Calculated properties

DFT-r2SCAN gives Al2Os4TaHf (space group P4/mmm, no. 123) a magnetic moment of 0.00 μ_B/atom.
DFT-r2SCAN gives Ga2Cr9Si (space group P42/mmc, no. 131) a magnetic moment of 0.00 μ_B/atom.
r2SCAN+rVV10 predicts that WRuO6 (space group P2/m, no. 10) has a magnetic moment of 0.00 μ_B/atom.
r2SCAN+rVV10 gives RuLaSiO5 (space group C2/c, no. 15) a magnetic moment of 0.00 μ_B/atom.
r2SCAN+rVV10 gives Pd2Au2MoTe5 (space group P-3) a magnetic moment of 0.00 μ_B/atom.
r2SCAN+U gives V2Ni3O8 (space group Cmce, no. 64) (remark: the magnetic order is undecided) a magnetic moment of 0.15 μ_B/atom.
DFT-r2SCAN gives ZnNi4Co4 (space group I4/mmm, no. 139) a magnetic moment of 1.09 μ_B/atom.
DFT-r2SCAN predicts that Ta2RuAu (space group Pmma) has a magnetic moment of 0.00 μ_B/atom.
DFT-r2SCAN predicts that Pt6HfSc (space group P4/mmm, no. 123) has a magnetic moment of 0.00 μ_B/atom.
r2SCAN+rVV10 predicts that NbSeF2 (space group R32, no. 155) (remark: the magnetic order is undecided) has a magnetic moment of 0.00 μ_B/atom.
r2SCAN+U+rVV10 gives TaTiF7 (space group Imma, no. 74) a magnetic moment of 0.22 μ_B/atom.
DFT-r2SCAN gives ZrZnN (space group P3, no. 143) a magnetic moment of 0.00 μ_B/atom.
DFT-r2SCAN gives Rh3F4 (space group P3, no. 143) (remark: the magnetic order is undecided) a magnetic moment of 0.03 μ_B/atom.
r2SCAN+rVV10 gives Rb5K4Pt2C4I5 (space group C2/m) a magnetic moment of 0.00 μ_B/atom.
r2SCAN+rVV10 gives La2WO5(O2) (space group Pnma) a magnetic moment of 0.00 μ_B/atom.
r2SCAN+rVV10 gives RuSi2O7 (space group P-1) (remark: the magnetic order is undecided) a magnetic moment of 0.05 μ_B/atom.